Calculated properties

## bare Ni(111) surface, ordered monolayer of the amine C18H39N (R-NH2 → RNH2*, R = octadecyl), 4.81 molecules/nm², 1 per cell
BEEF-vdW on rev-vdW-DF2 geometries results
remark: not checked against measurements
energy of reaction per attached molecule starting from the unfunctionalised substrate and the gas (negative if downhill): -1.50 eV
surface work function prior to functionalisation: 5.27 eV

## Ga<sub>2</sub>O<sub>3</sub> (amorphous), O atom (bonded to 3 Ga; 3.07 Å from the defect) at interstitial H (charge -1; as H on metal; nearest metals Ga at 1.5 Å, Ga at 2.6 Å, Ga at 3.4 Å, Ga at 3.4 Å and Ga at 3.5 Å)
r2SCAN meta-GGA results
remark: not checked against measurements; a learned potential made the glass; usually not the lowest form at this charge; without the cell's charged background, about 0.2 eV higher per unit of positive charge; with the core hole its sign may differ
O 1s binding energy shift in the initial-state approximation, relative to the O mean in the pristine film: 0.32 eV
O 1s binding energy shift without final-state effects, relative to the same atom in the absence of the defect: 0.02 eV

## clean (10-10) facet of GaN, ordered monolayer of the phosphonic acid C12H24F3O3P (R-PO(OH)2 → RPO3H* + H*, R = 12,12,12-trifluorododecyl, H* on a surface anion), 4.06 molecules/nm², 2 per cell
BEEF-vdW on rev-vdW-DF2 geometries results
remark: this kind of calculation missed its lab check; such changes were mostly too negative; protons moved, so the layer isn't quite the equation's product
WF shift vs. uncoated substrate (flat-band vacuum-level step): 2.26 eV

## 4H-CSi, antisite C on the Si sublattice neighboring vanadium replacing Si, 4H polytype, charge -1, spin 1, on the quasi-cubic site of Si and the quasi-cubic site of Si, about C1 symmetry, nucleus: C with 4 C at 1.61 to 1.68 Å, part of the defect, 3.06 Å from the atom with the most spin
HSE06 hybrid DFT results
¹³C Fermi contact term a: 14.2 MHz
¹³C anisotropic hyperfine parameter b (A∥ = a + 2b): 1.08 MHz
Voronoi spin population of the atom: 0.015 electrons
PAW-sphere s spin population of the atom: 0.004 electrons
local p-channel spin population (PAW-sphere projection): 0.009 electrons

## Al(C<sub>2</sub>H<sub>5</sub>)<sub>2</sub>Cl* → Al(C<sub>2</sub>H<sub>5</sub>)<sub>2</sub>* + Cl* on Al/Cu-terminated θ-CuAl<sub>2</sub>(101)
rev-vdW-DF2 results
remark: this method puts whole depositions too far uphill
surface reaction energy ΔE, each adsorbate in its own cell: 0.17 eV

## alpha-quartz GeO2 (P3121), Si on Ge's site next to Y on Ge's site, charge 0, spin 1/2, about C1 symmetry, nucleus: Si with 4 O at 1.58 to 1.64 Å, part of the defect, 3.66 Å from the atom with the most spin
HSE06 hybrid DFT results
remark: a lower, rearranged state exists; the isotropic part lacks core polarization
²⁹Si isotropic hyperfine coupling constant: 0.40 MHz
b(²⁹Si) (A∥ = a + 2b): -0.30 MHz

## solid Fe(C5Me5)(C11H11) (C11H11 has SMILES Cc1ccc(C)[c-]2cccc12), P21/c phase, molecular solid, 4 formula units in each primitive cell
rev-vdW-DF2 results
remark: this method missed its lab check on differences between like compounds; this functional's sublimation energies depend on the pseudopotentials
E<sub>sub</sub> (no ZPE or thermal corrections): 122.1 kJ mol⁻¹
molar enthalpy of sublimation at T = 298 K, taken as the electronic sublimation energy minus 2RT: 117.1 kJ mol⁻¹
ΔE (crystal → unrelaxed gas-phase molecules): 125.2 kJ mol⁻¹
molecular relaxation energy (gas-phase minimum minus isolated molecule at its crystal geometry): -3.1 kJ mol⁻¹

## a-GaZnO (Ga:Zn = 1:1), O atom (neighbours Ga at 1.87 Å (which has 4 O), Zn at 1.90 Å (3 O), Zn at 1.97 Å (4 O), Zn at 2.15 Å (4 O); 2.75 Å from the defect) at an O vacancy (charge +2; the missing O was bonded to 4 Zn; nearest metals Zn at 2.3 Å, Zn at 2.5 Å, Zn at 2.7 Å, Zn at 2.7 Å and Ga at 3.3 Å), broadened by 1 eV, energy scale aligned to the experimental peak of ZnO
r2SCAN with a full core hole results
remark: such values missed their lab check; a learned potential made the glass
oxygen K-edge photoabsorption onset (defined by σ reaching 0.25 Mb): 532.46 eV
absorption-weighted mean photon energy ⟨E⟩ at the O K edge from 528 to 548 eV: 538.86 eV
oxygen K-edge absorption peak energy (1st of 3 peaks): 534.2 eV
position of the 2nd of 3 oxygen K-edge absorption peaks: 542.0 eV
hν at O K-edge XAS peak 3 of 3: 544.2 eV

## amorphous In-Ga-Zn-O (In:Ga:Zn = 2:1:3), In atom (bonded to 6 O at 2.11 to 2.31 Å), defect-free, melt-quenched sample 4
LAK on r2SCAN geometries results
remark: such values missed their lab check, which had only other elements; a learned potential made the glass
¹¹⁵In C_Q: 208 MHz

## an extra Mg atom in amorphous SiOₓ with x = 1.75, charge 0, mean over cells' lowest sites
r2SCAN+rVV10 on r2SCAN geometries results
remark: not checked against measurements; the glass is a bond-switching model
solution energy relative to bulk Mg: 0.67 eV
solution energy (atomic Mg reference): -1.14 eV

## SiO<sub>2</sub> on 4H-SiC(0001) and (000-1), Si atom (bonded to 4 C at 1.79 to 1.90 Å; bonded to the added C; 5.8 Å into the 4H-SiC from the interface at the Si face (0001) of 4H-SiC) at interstitial C (charge 0; spin moment 2 μB; 6.8 Å into the 4H-SiC from the interface at the Si face (0001) of 4H-SiC) in a stack
HSE06 ΔSCF results
remark: atoms' shifts narrowly missed their lab check; one small model of the interface; the mean of any spin-split line; the frozen core made Si's shifts 12% too large in test molecules
Si 2p core-level shift relative to the mean binding energy inside defect-free 4H-SiC: -0.26 eV

## a-InGaO (In:Ga = 1:2), H atom (neighbours Ga at 1.53 Å (which has 3 O); nearest O at 2.35 and 2.37 Å) at an O vacancy holding two H (charge +2; as one H on metal and a hydroxyl; the missing O was bonded to 2 In and 1 Ga; nearest metals Ga at 1.9 Å, In at 2.3 Å, In at 2.4 Å, In at 3.4 Å and Ga at 3.5 Å)
HSE06 on r2SCAN geometries results
remark: such values missed their lab check, which had only other elements; a learned potential made the glass; includes a lasting rearrangement of the glass
²H quadrupole coupling C_Q (eQV_zz/h): 0.083 MHz
η (EFG): 0.08

## elementary step Ir(hfac)(CO)<sub>2</sub>* → Ir(CF<sub>3</sub>C(O)CC(CF<sub>3</sub>)O)(CO)<sub>2</sub>* + H* on NH-precovered Ir(211) (7.7 NH/nm²), 1.82 nm² cell, hfac: hexafluoroacetylacetonate
harmonic transition-state theory on rev-vdW-DF2 results
remark: this method missed its lab check on clean surfaces' barriers; an adsorbed state may be short-lived; it may split as it lands; the barrier may be far too high, as the path may not begin at the reactant's lowest pose; may be too fast, as any rise to the separated fragments isn't counted
base-10 logarithm of the forward reaction rate constant in s⁻¹ at 200 °C: -1.3
base-10 logarithm of the forward reaction rate constant in s⁻¹ at 300 °C: 1.0
base-10 logarithm of the forward reaction rate constant in s⁻¹ at 400 °C: 2.7

## the gas-phase ligand exchange SiH2I2 + SiCl(CH3)3 → SiH2ClI + SiI(CH3)3
transition-state theory with Eckart tunneling on ωB97M-V//ωB97X-D3(BJ) results
remark: not checked against measurements
log10 of the high-pressure-limit rate constant (cm³ molecule⁻¹ s⁻¹) at 100 °C: -38.1
log10 of the high-pressure-limit rate constant (cm³ molecule⁻¹ s⁻¹) at 200 °C: -33.2
log10 of the high-pressure-limit rate constant (cm³ molecule⁻¹ s⁻¹) at 300 °C: -30.0
log10 of the high-pressure-limit rate constant (cm³ molecule⁻¹ s⁻¹) at 400 °C: -27.7

## wurtzite OZn, vanadium replacing Zn, spin magnetic moments of 0 and 1 μB in charge states +3 and +2, respectively
DD-r2SCAN results
remark: such values missed their lab check
relaxation energy in charge state +3, from the equilibrium geometry of charge state +2: 1.12 eV
dimensionless Huang–Rhys coupling constant S for the defect relaxing in charge state +3 from its charge +2 geometry: 27
effective phonon energy at charge +3, +3/+2 configuration coordinate: 39 meV
relaxation energy in charge state +2, from the equilibrium geometry of charge state +3: 1.22 eV
dimensionless Huang–Rhys coupling constant S for the defect relaxing in charge state +2 from its charge +3 geometry: 29
effective phonon energy at charge +2, +3/+2 configuration coordinate: 39 meV

## an O dangling bond (backed by two Hf) with added H near the interface of amorphous HfO2 on monolayer MoS2, 1.4 Å into the amorphous HfO2 from interface 2
HSE06+D3(BJ) results
remark: one site in one model; a lower structure may be missing; not checked against measurements
binding energy E<sub>b</sub> referenced to an isolated H atom, positive for a bound state, with the defect charge unchanged at 0: 5.39 eV
H binding energy vs. the free atom, positive when bound, E<sub>F</sub> at the 1L-MoS<sub>2</sub> VBM: 5.08 eV
binding energy of H relative to the free atom (positive = bound), Fermi energy at the gap centre of monolayer MoS<sub>2</sub>: 4.69 eV
E<sub>b</sub> (>0 bound, free H atom reference) with E<sub>F</sub> at the CBM of ML MoS<sub>2</sub>: 3.63 eV

## O vacancy in the interface region of SiO<sub>2</sub> on relaxed Si<sub>0.5</sub>Ge<sub>0.5</sub>(001), z = 0.0 Å into a-SiO<sub>2</sub> (z = 0 at interface 1), bonding neighbors: 2 Si
HSE06 hybrid DFT results
remark: one site in one model; one charge is only metastable; this method missed its lab check; includes rebonding
mass-weighted displacement ΔQ between charge states 0 and -2: 10.5 amu^½ Å

## amorphous InGaZnO<sub>4</sub> with 6.9 OH/nm², band of the umbrella of CH3 bonded to C (one mode per cell) at the reacting site before the step O-H* + O-ZnEt* → (O)2Zn* + C2H6 (earlier: ZnEt2 binds at O-H and loses Et as C2H6), 1.2 nm² per periodic cell
r2SCAN+rVV10 results
remark: such values missed their lab check in r2SCAN+rVV10; one small patch, and a learned potential made the glass
harmonic wavenumber: 1393 cm-1

## reaction Cu(hfac)(cod)(g) + 8/3 NH3(g) → Cu(s) + cod(g) + 3/2 C2H2(g) + 2 CO(g) + 4/3 N2(g) + 6 HF(g), cod: 1,5-cyclooctadiene, hfac: hexafluoroacetylacetonate
r2SCAN+rVV10//rev-vdW-DF2 results
remark: this method missed its lab check, putting depositions too far uphill
reaction energy (electronic): 5.64 eV
reaction free energy ΔG(T = 200 °C, p<sub>i</sub> = 1 bar for each gas): -1.09 eV
reaction free energy ΔG(T = 300 °C, p<sub>i</sub> = 1 bar for each gas): -2.34 eV
reaction free energy ΔG(T = 400 °C, p<sub>i</sub> = 1 bar for each gas): -3.60 eV

## non-crystalline Al<sub>2</sub>O<sub>3</sub> layer over a non-crystalline InGaZn<sub>4</sub>O<sub>7</sub> underlayer, Zn atom (bonded to 4 O at 1.90 to 2.03 Å; 2.9 Å from the defect's centre; 5.3 Å into the amorphous InGaZn4O7 from the other interface) at interstitial H (charge +1; 6.9 Å into the amorphous InGaZn4O7 from the interface) in a stack
PBEsol ΔSCF on HSE06 geometries results
remark: atoms' shifts narrowly missed their lab check; one small model of the interface; atoms move off their sites
Zn 2p CLS vs. the same atom with the defect absent: 0.66 eV
Zn 2p initial-state shift referenced to the same atom without the defect: 0.82 eV
Zn 2p ΔBE, final-state part (with defect minus without, same atom): -0.16 eV

## Cl/GaAs(110) at a coverage of 1.5 atoms/nm² on the initially bare surface, recoil ejection of GaCl from the surface, single trajectory, recoil energy 5.022 eV, whole GaCl group kicked along the outward surface normal, 3 Ga–As bonds to the surface, group's Ga atom 1.79 Å below the topmost atom, 1.35 nm² cell, 0 K
r2SCAN molecular dynamics results
magnetic moment summed over the atomic spheres of the GaCl at 17.08 fs: 0.00 Bohr magnetons
magnetic moment summed over the atomic spheres of the GaCl at 36.2 fs: 0.00 Bohr magnetons
magnetic moment summed over the atomic spheres of the GaCl at 57.67 fs: 0.00 Bohr magnetons
magnetic moment summed over the atomic spheres of the GaCl at 87.1 fs: 0.00 Bohr magnetons
magnetic moment summed over the atomic spheres of the GaCl at 122.82 fs: 0.00 Bohr magnetons
magnetic moment summed over the atomic spheres of the GaCl at 185.34 fs: 0.00 Bohr magnetons

## ZrSiO4 (I41/amd), F on O's site next to La on Zr's site, charge +1, spin 1/2, about C1 symmetry, nucleus: F with 1 Si at 1.65 Å, 1 La at 2.41 Å and 1 Zr at 2.48 Å, part of the defect, 5.44 Å from the atom with the most spin
PBEsol on HSE06 geometries results
remark: the defect's images may have set the spin's place
Voronoi spin population of the atom: 0.000 electrons

## In_Al point defect close to the interface of amorphous Al<sub>2</sub>O<sub>3</sub> on amorphous InGa<sub>3</sub>Zn<sub>2</sub>O<sub>8</sub>, z = 2.3 Å into a-Al<sub>2</sub>O<sub>3</sub> (z = 0 at interface 2), bonding neighbors: 4 O
HSE06 hybrid DFT results
remark: one site in one model; a metastable level; this method missed its lab check; includes rebonding
charge transition level above the a-InGa<sub>3</sub>Zn<sub>2</sub>O<sub>8</sub> VBM for +1 → 0, at the fixed geometry of the initial charge state: 3.03 eV
relaxation energy after the vertical transition from charge +1 to 0: 1.92 eV
mass-weighted displacement ΔQ between charge states +1 and 0: 8.6 amu^½ Å

## a-InZnO (In:Zn = 5:1), In atom (bonded to 5 O at 2.10 to 2.30 Å), defect-free, melt-quenched sample 7
r2SCAN with semicore states results
remark: such values missed their lab check, which had only other elements; a learned potential made the glass
¹¹⁵In C_Q: 209 MHz